Computed values

HSE06 on r²SCAN geometries predicts that an O atom (bonded to 1 In and 2 Ga; 2.52 Å from the defect) at interstitial H (charge -1; as H on metal; nearest metals Ga at 1.7 Å, Ga at 1.9 Å, In at 3.3 Å, Ga at 3.4 Å and Ga at 3.4 Å) in amorphous ternary oxide containing indium and gallium in a mole ratio of 1 to 2 (remark: such values missed their lab check; a learned potential made the glass; usually not the lowest form at this charge) has a quadrupole coupling C_Q of ¹⁷O of 6.02 MHz.

DFT (r2SCAN) gives an O atom (bonded to 3 Ga; 2.00 Å from the defect) at an O vacancy (charge +2; the missing O was bonded to 3 Ga; nearest metals Ga at 2.2 Å, Ga at 2.4 Å, Ga at 2.5 Å, Ga at 2.5 Å and Ga at 2.8 Å) in amorphous ternary oxide containing gallium and zinc in a mole ratio of 5 to 1 (remark: such values missed their lab check; a learned potential made the glass; includes a lasting rearrangement of the glass) a quadrupole coupling C_Q of ¹⁷O of 5.58 MHz and a field-gradient asymmetry η of 0.25.

HSE06 on r²SCAN geometries gives an O atom (bonded to 4 Zn; 3.52 Å from the defect) at interstitial H (charge -1; as a hydroxyl; nearest metals Zn at 2.2 Å, Zn at 2.3 Å, Zn at 2.4 Å, Zn at 2.4 Å and Zn at 2.5 Å) in amorphous ternary oxide containing indium and zinc in a mole ratio of 1 to 5 (remark: such values missed their lab check; a learned potential made the glass; metals trap two of the electrons, and in HSE06 such forms are almost never as stable as charge +1; includes a lasting rearrangement of the glass) a quadrupole coupling C_Q of ¹⁷O of 2.28 MHz.

HSE06 on r²SCAN geometries predicts that an O atom (bonded to 1 In, 1 Ga and 2 Zn; 2.62 Å from the defect) at interstitial H (charge +1; as a hydroxyl; nearest metals Ga at 2.5 Å, In at 2.6 Å, Zn at 2.7 Å, In at 2.8 Å and Ga at 2.8 Å) in amorphous indium gallium zinc oxide with an atomic ratio of In:Ga:Zn = 2:3:1 (remark: such values missed their lab check; a learned potential made the glass) has a quadrupole coupling C_Q of ¹⁷O of 2.09 MHz.

HSE06 on r²SCAN geometries predicts that an O atom (bonded to 3 In; to 4 In without the defect; 1.86 Å from the defect) at interstitial H (charge +1; as a hydroxyl; nearest metals In at 2.4 Å, In at 2.6 Å, In at 2.7 Å, In at 2.9 Å and In at 3.0 Å) in non-crystalline In2O3 (remark: such values missed their lab check; a learned potential made the glass; the sign means little, as η is near 1) has a quadrupole coupling C_Q of ¹⁷O of 4.66 MHz.

LAK on r²SCAN geometries gives an O atom (bonded to 2 In, 1 Ga and 1 Zn; to 1 In, 1 Ga and 1 Zn without the defect; 2.49 Å from the defect) at interstitial H (charge -1; as H on metal; nearest metals In at 1.8 Å, Ga at 2.4 Å, Ga at 2.9 Å, In at 2.9 Å and Zn at 3.0 Å) in amorphous In-Ga-Zn oxide (In:Ga:Zn = 3:2:1) (remark: such values missed their lab check; a learned potential made the glass; usually not the lowest form at this charge) a quadrupole coupling C_Q of ¹⁷O of -4.33 MHz.

DFT (r2SCAN) predicts that an O atom (bonded to 1 In and 3 Zn; 3.97 Å from the defect) at an O vacancy with one H 3.8 Å away (charge -1; as H on metal; the missing O was bonded to 1 In, 1 Ga and 2 Zn; the metals nearest to the vacant site are Zn at 1.6 Å, In at 1.6 Å, Zn at 2.1 Å, Zn at 2.4 Å and Ga at 2.9 Å) in amorphous indium gallium zinc oxide with an atomic ratio of In:Ga:Zn = 1:1:4 (remark: such values missed their lab check; a learned potential made the glass; it may ionize in a larger cell; metals trap two of the electrons, and in HSE06 such forms are almost never as stable as charge +1) has a quadrupole coupling C_Q of ¹⁷O of 1.89 MHz and a field-gradient asymmetry η of 0.76.

LAK on r²SCAN geometries gives an O atom (bonded to 2 Ga and 1 Zn; 3.18 Å from the defect) at an O vacancy (charge +2; the missing O was bonded to 2 Ga and 1 Zn; nearest metals Ga at 2.0 Å, Ga at 2.3 Å, Ga at 2.6 Å, Zn at 2.7 Å and In at 3.4 Å) in amorphous indium gallium zinc oxide with an atomic ratio of In:Ga:Zn = 1:4:1 (remark: such values missed their lab check; a learned potential made the glass; includes a lasting rearrangement of the glass) a quadrupole coupling C_Q of ¹⁷O of 5.88 MHz.

LAK on r²SCAN geometries gives an O atom (bonded to 2 Ga and 1 Zn; 2.54 Å from the defect) at interstitial H (charge -1; as H on metal; nearest metals Ga at 1.7 Å, In at 1.9 Å, Zn at 2.8 Å, Zn at 2.9 Å and Zn at 3.2 Å) in amorphous indium gallium zinc oxide with an atomic ratio of In:Ga:Zn = 1:1:2 (remark: such values missed their lab check; a learned potential made the glass; usually not the lowest form at this charge) a quadrupole coupling C_Q of ¹⁷O of 4.72 MHz.

LAK on r²SCAN geometries gives an O atom (bonded to 3 Ga; to 2 Ga and 1 Zn without the defect; 1.49 Å from the defect) at an O vacancy (charge +2; the missing O was bonded to 3 Ga; nearest metals Ga at 1.7 Å, Ga at 1.9 Å, Ga at 2.5 Å, Ga at 3.3 Å and Zn at 3.3 Å) in amorphous ternary oxide containing gallium and zinc in a mole ratio of 2 to 1 (remark: such values missed their lab check; a learned potential made the glass; includes a lasting rearrangement of the glass) a quadrupole coupling C_Q of ¹⁷O of 5.94 MHz.

DFT (r2SCAN) predicts that an O atom (bonded to 1 Ga and 3 Zn; 2.88 Å from the defect) at interstitial H (charge +1; as a hydroxyl; nearest metals Zn at 2.6 Å, In at 2.6 Å, Ga at 2.6 Å, In at 2.7 Å and Zn at 2.8 Å) in amorphous InGaZnO4 (remark: such values missed their lab check; a learned potential made the glass; includes a lasting rearrangement of the glass) has a quadrupole coupling C_Q of ¹⁷O of -2.51 MHz and a field-gradient asymmetry η of 0.39.

DFT (r2SCAN) gives an O atom (bonded to 3 In and 1 Zn at 2.04 to 2.22 Å) in amorphous indium gallium zinc oxide with an atomic ratio of In:Ga:Zn = 5:1:6 (pristine, quenched model 5) (remark: such values missed their lab check; a learned potential made the glass) a quadrupole coupling C_Q of ¹⁷O of 2.42 MHz and a field-gradient asymmetry η of 0.67.

DFT (r2SCAN) gives an O atom (bonded to 3 In and 1 Ga at 2.06 to 2.31 Å) in amorphous indium gallium zinc oxide with an atomic ratio of In:Ga:Zn = 10:1:1 (pristine, quenched model 7) (remark: such values missed their lab check; a learned potential made the glass) a quadrupole coupling C_Q of ¹⁷O of 1.73 MHz and a field-gradient asymmetry η of 0.78.

LAK on r²SCAN geometries gives an O atom (bonded to 2 In and 2 Zn; 2.86 Å from the defect) at an O vacancy holding two H (charge +2; as one H on metal and a hydroxyl; the missing O was bonded to 3 In and 1 Zn; nearest metals Zn at 1.8 Å, In at 2.2 Å, In at 2.3 Å, In at 2.8 Å and In at 3.0 Å) in amorphous ternary oxide containing indium and zinc in a mole ratio of 1 to 1 (remark: such values missed their lab check; a learned potential made the glass) a quadrupole coupling C_Q of ¹⁷O of 1.49 MHz.

LAK on r²SCAN geometries gives an O atom (bonded to 2 In, 1 Ga and 1 Zn; 3.44 Å from the defect) at an O vacancy with one H 3.2 Å away (charge -1; as H on metal; the missing O was bonded to 2 In, 1 Ga and 1 Zn; the metals nearest to the vacant site are Ga at 1.5 Å, In at 1.9 Å, In at 2.1 Å, Ga at 3.7 Å and In at 3.8 Å) in amorphous indium gallium zinc oxide with an atomic ratio of In:Ga:Zn = 4:1:1 (remark: such values missed their lab check; a learned potential made the glass; it may ionize in a larger cell; metals trap two of the electrons, and in HSE06 such forms are almost never as stable as charge +1; includes a lasting rearrangement of the glass) a quadrupole coupling C_Q of ¹⁷O of -1.82 MHz.

HSE06 on r²SCAN geometries gives an O atom (bonded to 3 Ga at 1.86 to 1.95 Å) in non-crystalline Ga2O3 (pristine, quenched model 5) (remark: such values missed their lab check; a learned potential made the glass) a quadrupole coupling C_Q of ¹⁷O of 5.57 MHz.

DFT (r2SCAN) predicts that an O atom (bonded to 1 In and 2 Ga at 1.84 to 2.05 Å) in amorphous ternary oxide containing indium and gallium in a mole ratio of 1 to 5 (pristine, quenched model 5) (remark: such values missed their lab check; a learned potential made the glass) has a quadrupole coupling C_Q of ¹⁷O of 5.45 MHz and a field-gradient asymmetry η of 0.18.

DFT (r2SCAN) gives an O atom (bonded to 2 In and 1 Zn; 2.73 Å from the defect) at interstitial H (charge -1; as H on metal; nearest metals In at 1.8 Å, In at 1.9 Å, In at 3.1 Å, In at 3.3 Å and Ga at 3.4 Å) in amorphous indium gallium zinc oxide with an atomic ratio of In:Ga:Zn = 3:1:1 (remark: such values missed their lab check; a learned potential made the glass; usually not the lowest form at this charge) a quadrupole coupling C_Q of ¹⁷O of 5.39 MHz and a field-gradient asymmetry η of 0.37.

LAK on r²SCAN geometries predicts that an O atom (bonded to 4 In; 3.98 Å from the defect) at interstitial H (charge +1; as a hydroxyl; nearest metals Zn at 2.4 Å, In at 2.6 Å, Zn at 2.8 Å, In at 2.9 Å and In at 2.9 Å) in amorphous In-Zn oxide (In:Zn = 2:1) (remark: such values missed their lab check; a learned potential made the glass) has a quadrupole coupling C_Q of ¹⁷O of -2.37 MHz.

HSE06 on r²SCAN geometries predicts that an O atom (bonded to 2 Ga and 1 Zn; 3.16 Å from the defect) at an O vacancy holding two H (charge +2; as one H on metal and a hydroxyl; the missing O was bonded to 2 Ga and 1 Zn; nearest metals Ga at 1.9 Å, Ga at 1.9 Å, Ga at 3.5 Å, Zn at 3.8 Å and Ga at 3.8 Å) in amorphous ternary oxide containing gallium and zinc in a mole ratio of 1 to 1 (remark: such values missed their lab check; a learned potential made the glass; includes a lasting rearrangement of the glass) has a quadrupole coupling C_Q of ¹⁷O of 6.70 MHz.

DFT (r2SCAN) gives an O atom (bonded to 3 In; to 4 In without the defect; 2.40 Å from the defect) at an O vacancy holding one H (charge +1; as H on metal; the missing O was bonded to 3 In and 1 Ga; nearest metals In at 2.5 Å, In at 2.5 Å, In at 2.7 Å, Ga at 2.7 Å and In at 3.0 Å) in amorphous ternary oxide containing indium and gallium in a mole ratio of 1 to 1 (remark: such values missed their lab check; a learned potential made the glass; includes a lasting rearrangement of the glass) a quadrupole coupling C_Q of ¹⁷O of 4.48 MHz and a field-gradient asymmetry η of 0.52.

HSE06 on r²SCAN geometries predicts that an O atom (bonded to 1 In and 3 Zn; to 1 In and 2 Zn without the defect; 2.93 Å from the defect) at interstitial H (charge -1; as a hydroxyl; nearest metals Ga at 2.3 Å, Zn at 2.5 Å, Zn at 3.0 Å, In at 3.2 Å and Zn at 3.4 Å) in amorphous indium gallium zinc oxide with an atomic ratio of In:Ga:Zn = 1:3:2 (remark: such values missed their lab check; a learned potential made the glass; metals trap two of the electrons, and in HSE06 such forms are almost never as stable as charge +1) has a quadrupole coupling C_Q of ¹⁷O of -2.98 MHz.

LAK on r²SCAN geometries predicts that an O atom (bonded to 1 In, 1 Ga and 2 Zn; 2.82 Å from the defect) at an O vacancy holding one H (charge -1; as H on metal; the missing O was bonded to 2 In and 1 Ga; nearest metals Ga at 2.0 Å, In at 2.4 Å, In at 2.4 Å, Zn at 3.1 Å and Ga at 3.1 Å) in amorphous indium gallium zinc oxide with an atomic ratio of In:Ga:Zn = 2:1:3 (remark: such values missed their lab check; a learned potential made the glass; it may ionize in a larger cell; metals trap two of the electrons, and in HSE06 such forms are almost never as stable as charge +1; includes a lasting rearrangement of the glass) has a quadrupole coupling C_Q of ¹⁷O of -2.27 MHz.

LAK on r²SCAN geometries gives an O atom (of a hydroxyl; neighbours In at 2.17 Å (which has 6 O), In at 2.20 Å (6 O); H at 0.972 Å; 0.97 Å from the defect) at interstitial H (charge -1; as a hydroxyl; nearest metals In at 2.4 Å, In at 2.6 Å, In at 2.8 Å, In at 2.8 Å and In at 3.5 Å) in amorphous ternary oxide containing indium and gallium in a mole ratio of 3 to 1 (remark: such values missed their lab check; a learned potential made the glass; it may ionize in a larger cell; metals trap two of the electrons, and in HSE06 such forms are almost never as stable as charge +1; includes a lasting rearrangement of the glass; the sign means little, as η is near 1) a quadrupole coupling C_Q of ¹⁷O of -6.53 MHz and a field-gradient asymmetry η of 0.77.